Calculated properties

Crystal  Symmetry  Method  Remark  Magnetic moment [μB/atom]
hexagonal Ru$_3$Si$_2$Y  P6/mmm, no. 191  r2SCAN meta-GGA  the magnetic order is undecided  0.1
tetragonal AgKPt  P4/mmm, no. 123  r2SCAN meta-GGA  the magnetic order is undecided  0.1
cubic Ba$_2$BiO$_6$Tl  Fm-3m, no. 225  DFT (PBEsol)  -  0.0
cubic AsBaNa  F-43m, no. 216  r2SCAN+rVV10  -  0.0
tetragonal AgGaS$_4$Sn  I-4, no. 82  r2SCAN meta-GGA  -  0.0
tetragonal PdS$_4$SiTl$_2$  I4/mcm, no. 140  r2SCAN+rVV10  -  0.0
hexagonal LiH (lithium hydride)  P6$_3$/mmc, no. 194  r2SCAN+rVV10  -  0.0
monoclinic Bi$_4$Ti$_3$O$_{12}$ (BIT)  Cc, no. 9  r2SCAN meta-GGA  -  0.0
CaTl2P2  P63/mmc  r2SCAN meta-GGA  -  0.0
monoclinic Ge$_4$Ru$_3$Tc  P2$_1$, no. 4  r2SCAN meta-GGA  -  0.0
orthorhombic PtSiY  Pnma, no. 62  r2SCAN+rVV10  -  0.0
orthorhombic HfInN$_4$Ta  Ima2, no. 46  r2SCAN meta-GGA  -  0.0
Pt2HgPb3  P-6m2  DFT (PBE)  -  0.0
hexagonal N$_2$ThZn  P6$_3$/mmc, no. 194  r2SCAN meta-GGA  -  0.0
cubic BeF$_2$ (beryllium difluoride)  I-43m, no. 217  r2SCAN+rVV10  -  0.0
monoclinic H$_4$Na$_2$O$_6$  C2/m, no. 12  HSE06 hybrid DFT  -  0.0
monoclinic AuCl$_3$Rb  C2/m, no. 12  r2SCAN+rVV10  -  0.0
monoclinic Ca$_4$F$_{12}$KTl$_3$  Pm, no. 6  r2SCAN meta-GGA  -  0.0
hexagonal Nb$_2$N (niobium subnitride)  P6$_3$/mmc, no. 194  r2SCAN meta-GGA  -  0.0
SnGeF4  Aem2  rev-vdW-DF2  -  0.0
orthorhombic AgNaTe  Pnma, no. 62  r2SCAN meta-GGA  -  0.0
hexagonal AuCl$_2$Rb$_3$  P6$_3$/mcm, no. 193  r2SCAN+rVV10  -  0.0
monoclinic CdC$_2$O$_4$ (cadmium(II) oxalate)  P2$_1$/c, no. 14  r2SCAN+D4  -  0.0
orthorhombic CaMgSi (calcium magnesium silicide)  Pnma, no. 62  DFT (PBEsol)  -  0.0